Task: estimate the rev-vdW-DF2 result for the reaction Ti(CH3)2(Cp)* → Ti(CH3)(Cp)* + CH3* on Si-terminated TiSi(210) (axes b < c < a).
Answer: breaking Ti-C bond distance at the TS 2.88 Å, ν_imag of the transition state (magnitude, slab frozen) 106 cm-1, q_ads(TS), net Bader charge -0.38 e and ΔZPE‡ (forward) -0.04 eV

Q: What does rev-vdW-DF2 give for the reaction Ti(CH2)(CH3)Cp2* → Ti(CH3)Cp2* + CH2* on Si-terminated C49-TiSi2(021) (axes a < c < b)?
A: The breaking Ti-C bond distance at the TS is 3.10 Å, the ν_imag of the transition state (magnitude, slab frozen) is 37 cm-1, the q_ads(TS), net Bader charge is -0.67 e and the ΔZPE‡ (forward) is 0.00 eV.